DFT results

Ca4H3F5 [P-43m, no. 215] was studied in DFT-PBEsol, where its static dielectric constant equals 8.4. MgZrAg [P63/mmc] was studied in DFT-HSE06, where its density of states within about 0.2 eV of the Fermi level equals 0.510 states/eV per atom. Within DFT-r2SCAN, Ba2ZrSnO6 [Fm-3m] is found to have a lowest optical phonon at the zone centre (negative if imaginary) of 83.00 cm⁻¹. Within HSE06+BSE, LuYPSbO8 [I-4m2, no. 119] (remark: doubtful) is found to have a binding energy of the lowest direct exciton of 0.896 eV, an energy of the lowest bright exciton of 4.091 eV and a refractive index at 589 nm with excitons of 1.877. Al5PAsSb3 [R3m, no. 160] was studied in DFT-r2SCAN, where its lowest optical phonon at the zone centre (negative if imaginary) equals 43.02 cm⁻¹. SbSeCl [P3m1, no. 156] was studied in PET-OMAD-S+D3(BJ) (machine-learned potential), where its mean lattice thermal conductivity at 300 K equals 2.411 W/(m K), its lattice thermal conductivity across the c axis at 300 K equals 3.029 W/(m K), its lattice thermal conductivity along the c axis at 300 K equals 1.176 W/(m K) and its mean lattice thermal conductivity at 300 K with a single isotope of each element equals 2.427 W/(m K). Within DFT-HSE06, Al2RhTi [P4/mmm, no. 123] is found to have a density of states within about 0.2 eV of the Fermi level of 0.463 states/eV per atom and a mean Fermi velocity of 4.935 10⁵ m/s. CaMgPtGaO6 [R3] was studied in DFT-PBEsol, where its bulk modulus equals 171 GPa. Within PBEsol+DMFT, GaMoOBr4 [C2, no. 5] (with the lattice vectors of MoGaOCl4) is found to have a largest lasting moment of a d shell in the paramagnet of 0.870 μB and a largest instantaneous moment of a d shell of 1.752 μB. Within DFT-r2SCAN, CaSrCs2Br6 [Fm-3m, no. 225] is found to have a mean electron effective mass of 0.36 m_e. AgWHf2 [P4/mmm, no. 123] was studied in DFT (LDA), where its formation energy equals -0.08 eV/atom. Within DFT-HSE06, Al2MgSe4 [P-42m, no. 111] is found to have a calculated band gap of 3.07 eV. BaCuO4 [P-1] was studied in DFT-PBEsol, where its calculated smallest direct gap equals 0.797 eV. B3As2Sb [P3m1] was studied in DFT-HSE06 (remark: doubtful: it includes the strain energy of another functional's geometry), where its formation energy equals 0.08 eV/atom. Within DFT-r2SCAN, InCr2B2 [Cmmm, no. 65] is found to have a longest distance from In to its first shell of neighbours of 2.940 Å. Sb4Se4ICl3 [Cm, no. 8] was studied in r2SCAN+D3(BJ), where its mean electron effective mass equals 0.29 m_e.